DFT results

At the DFT (PBE) level, monoclinic yttrium scandium oxide (YScO3) (P2/m) ((001) in-plane biaxial strain of +1%) shows a directionally averaged hole effective mass (harmonic mean) of 0.910 m_0, an elastic strain energy of 0.884 meV per atom and an average in-plane stress (tensile positive) of 1.274 GPa.
According to GLLB-SC, tetragonal GeSi2 (I-4m2) (+2% axial strain in the [001] direction) has a directionally averaged hole effective mass (harmonic mean) of 0.178 m_0.
At the rev-vdW-DF2 level, a 2D sheet of Sn2SSe3 shows a directionally averaged hole effective mass (harmonic mean) of 0.408 m_0.
According to DFT (LDA), rhombohedral Cu3NbSe3S (R3m) has a directionally averaged hole effective mass (harmonic mean) of 0.568 m_0.
According to DFT (PBE), orthorhombic barium lead tin oxide (BaPbSn2O6) (Amm2) (remark: doubtful) has a directionally averaged hole effective mass (harmonic mean) of 1.413 m_0.
According to DFT (r2SCAN), tetragonal Ba6SiGeO10 (I-42m) ((110) in-plane biaxial strain of -1%) (remark: doubtful) has a directionally averaged hole effective mass (harmonic mean) of 1.198 m_0.
At the GFN1-xTB (tight binding) level, a 2D sheet of Zr2S3Se (remark: doubtful) shows a directionally averaged hole effective mass (harmonic mean) of 3.625 m_0.
According to DFT (PBEsol), PbCdSSe (R3m) has a directionally averaged hole effective mass (harmonic mean) of 0.426 m_0, a VRH shear modulus G of 25.80 GPa, an E_Hill of 68.55 GPa, a c11 of 99.39 GPa and a c12 of 49.89 GPa.
At the DFT (r2SCAN) level, monoclinic calcium indium oxide (Ca2In2O5) (C2/c) shows a directionally averaged hole effective mass (harmonic mean) of 0.756 m_0, a VRH shear modulus G of 51.20 GPa, an E_Hill of 134.0 GPa, a relative energy vs. the Ima2 polymorph of 75.33 meV per atom and a Poisson's ratio νH in the Hill approximation of 0.309.
At the r2SCAN+rVV10 level, HfPtS4 (P2/m) shows a directionally averaged hole effective mass (harmonic mean) of 0.657 m_0.
At the DFT (PBE) level, orthorhombic SnGeSi2O8 (Cmmm) ((001) in-plane biaxial strain of +1.6%) shows a directionally averaged hole effective mass (harmonic mean) of 1.442 m_0, an elastic strain energy of 5.174 meV per atom and an average in-plane stress (tensile positive) of 5.466 GPa.
At the PW91 level, monoclinic SnGe3Se2S2 (Pm) shows a directionally averaged hole effective mass (harmonic mean) of 0.387 m_0.
According to DFT (PBEsol), tetragonal hafnium zirconium sulfide (HfZr3S8) (I-42m) has a directionally averaged hole effective mass (harmonic mean) of 0.404 m_0.
At the DFT (LDA) level, TiO2 (P63/mmc) (remark: doubtful) shows a directionally averaged hole effective mass (harmonic mean) of 1.355 m_0. Experimentally, TiO2 (anatase, I41/amd) has a hole mass of 0.8 m_e (298 K).
At the rev-vdW-DF2 level, trigonal WMoSTe3 (P3m1) ((0001) in-plane biaxial strain of -1.2%) shows a directionally averaged hole effective mass (harmonic mean) of 1.481 m_0, an elastic strain energy of 4.060 meV per atom and an average in-plane stress (tensile positive) of -2.265 GPa.
According to DFT (PBE), rhombohedral CsO3Br (R3m) has a directionally averaged hole effective mass (harmonic mean) of 2.954 m_0.
According to GFN1-xTB (tight binding), 15R-SiC (R3m) has a directionally averaged hole effective mass (harmonic mean) of 1.012 m_0. As measured, SiC (phase not stated) has a hole mass of 1 m_e (mean value).
At the DFT (LDA) level, tetragonal PbGeO2 (P4/nmm) shows a directionally averaged hole effective mass (harmonic mean) of 1.255 m_0.
According to DFT (PBEsol), a 2D sheet of indium gallium sulfide (In3GaS4) (ε_biax = -1% in plane) has a directionally averaged hole effective mass (harmonic mean) of 2.541 m_0, an elastic strain energy of 2.191 meV per atom and an average in-plane stress (tensile positive) of -0.915 N/m.
According to DFT (LDA), tetragonal indium gallium nitride (InGa2N3) (I-4m2) (+2% axial strain in the [001] direction) has a directionally averaged hole effective mass (harmonic mean) of 0.207 m_0.
At the DFT (PBE) level, monoclinic TiSiO4 (P2) (remark: doubtful) shows a directionally averaged hole effective mass (harmonic mean) of 2.215 m_0.
At the mBJ level, rhombohedral Al5P2As3 (R3m) shows a directionally averaged hole effective mass (harmonic mean) of 0.369 m_0.
According to WC, K2BaGeO4 (I-4) (at 3 GPa) has a directionally averaged hole effective mass (harmonic mean) of 2.391 m_0.
At the DFT (PBEsol) level, rhombohedral scandium gallium nitride (ScGaN2) (R-3m) (+3% axial strain in the [11-20] direction) shows a directionally averaged hole effective mass (harmonic mean) of 0.642 m_0, an elastic strain energy of 7.091 meV per atom and an applied uniaxial stress (σ > 0 for tension) of 7.101 GPa.